Pb4STe3 (R-3m), (0001)-plane biaxial strain: +1.5% / PBEsol / conduction-band effective mass: 0.28 m_0
BaNpO3 (Pm-3m) / PBEsol / longitudinal sound speed in the polycrystalline material: 4.939 km/s / shear sound speed (polycrystalline): 2.580 km/s / θD from elastic constants: 336.6 K
α-AgGaO2, (0001)-plane biaxial strain: +1.5% / TPSSh / calculated band gap: 1.45 eV; vs observed: unstrained AgGaO2 (α, delafossite, R-3m): band gap 2.38 eV
Zr3TiAs4 (P3m1), at a pressure of 7.5 GPa / PBEsol / volume per atom: 18.1 Å3/atom